V2WC2 (space group R3m) by PET-OMat-S (machine-learned potential) -> elastic constant C44 118.7 GPa, Poisson's ratio (Hill average) 0.289, longitudinal speed of sound in a polycrystal 6.717 km/s, transverse speed of sound in a polycrystal 3.661 km/s, elastic Debye temperature 551.8 K
NiCo2Si2 (space group P3m1) by PET-OMat-S (machine-learned potential) -> elastic constant C44 56.18 GPa, Poisson's ratio (Hill average) 0.336, longitudinal speed of sound in a polycrystal 6.677 km/s, transverse speed of sound in a polycrystal 3.317 km/s, elastic Debye temperature 485.3 K
BaMgS2O8 (space group R-3) by SevenNet-0+D3(BJ) (machine-learned potential) -> elastic constant C44 40.37 GPa, Poisson's ratio (Hill average) 0.241, longitudinal speed of sound in a polycrystal 5.168 km/s, transverse speed of sound in a polycrystal 3.019 km/s, elastic Debye temperature 426.5 K
TaPt6Al (space group P4/mmm) by PET-OMat-S (machine-learned potential) -> elastic constant C44 109.9 GPa, Poisson's ratio (Hill average) 0.328, longitudinal speed of sound in a polycrystal 4.405 km/s, transverse speed of sound in a polycrystal 2.231 km/s, elastic Debye temperature 298.3 K
MgRh2Al (space group P4/mmm) by PET-OMAD-S (machine-learned potential) -> elastic constant C44 96.06 GPa, Poisson's ratio (Hill average) 0.262, longitudinal speed of sound in a polycrystal 6.033 km/s, transverse speed of sound in a polycrystal 3.427 km/s, elastic Debye temperature 474.0 K
RbCs2P (space group Fm-3m) by DFT-PBEsol -> elastic constant C44 12.63 GPa, Poisson's ratio (Hill average) 0.365
AgHg2GaTe4 (space group I-42m) by MACE-MPA-0 (machine-learned potential) -> elastic constant C44 18.75 GPa, Poisson's ratio (Hill average) 0.333, longitudinal speed of sound in a polycrystal 2.829 km/s, transverse speed of sound in a polycrystal 1.417 km/s, elastic Debye temperature 145.2 K
BaMg4Sn2Si (space group P4/mmm) by PET-MAD-S 1.6 (machine-learned potential) -> elastic constant C44 34.01 GPa, Poisson's ratio (Hill average) 0.196, longitudinal speed of sound in a polycrystal 4.748 km/s, transverse speed of sound in a polycrystal 2.919 km/s, elastic Debye temperature 323.3 K
CaCdSi (space group P63/mmc) by PET-OMat-S (machine-learned potential) -> elastic constant C44 43.73 GPa, Poisson's ratio (Hill average) 0.179, longitudinal speed of sound in a polycrystal 4.832 km/s, transverse speed of sound in a polycrystal 3.020 km/s, elastic Debye temperature 346.1 K
TiW6 (space group R-3m) by MACE-MPA-0 (machine-learned potential) -> elastic constant C44 140.9 GPa, Poisson's ratio (Hill average) 0.321, longitudinal speed of sound in a polycrystal 5.423 km/s, transverse speed of sound in a polycrystal 2.787 km/s, elastic Debye temperature 368.4 K
Pb5SnTe6 (space group P-3m1) by GFN1-xTB (tight binding) -> elastic constant C44 120.2 GPa, Poisson's ratio (Hill average) 0.277, longitudinal speed of sound in a polycrystal 4.284 km/s, transverse speed of sound in a polycrystal 2.377 km/s, elastic Debye temperature 255.7 K
RuRhInSn (space group F-43m) by rev-vdW-DF2 -> elastic constant C44 61.56 GPa, Poisson's ratio (Hill average) 0.364, longitudinal speed of sound in a polycrystal 4.667 km/s, transverse speed of sound in a polycrystal 2.159 km/s, elastic Debye temperature 283.6 K
Mn3Te4 (space group R-3m) by rVV10 -> elastic constant C44 10.22 GPa, largest spin moment on one atom 4.136 μB, Poisson's ratio (Hill average) 0.297
VCu2 (space group P6/mmm) by SevenNet-0 (machine-learned potential) -> elastic constant C44 53.79 GPa, Poisson's ratio (Hill average) 0.320, longitudinal speed of sound in a polycrystal 5.705 km/s, transverse speed of sound in a polycrystal 2.935 km/s, elastic Debye temperature 424.9 K
In2PtAg (space group P4/mmm) by PET-MAD-S 1.6 (machine-learned potential) (remark: doubtful: it relaxed to a cell whose proportions differ from the given one's by over 8%) -> elastic constant C44 34.24 GPa, Poisson's ratio (Hill average) 0.444
Ga2SeS (space group R3m) by DFT-PBEsol -> elastic constant C44 19.27 GPa, Poisson's ratio (Hill average) 0.272, longitudinal speed of sound in a polycrystal 3.879 km/s, transverse speed of sound in a polycrystal 2.173 km/s, elastic Debye temperature 268.1 K